Q: What does r2SCAN+D3(BJ) give for cubic Mg2Rh6C(111) surface in Fm-3m, #225 (4.5 Å thin film)?
A: The γ_surf is 2.4 J/m².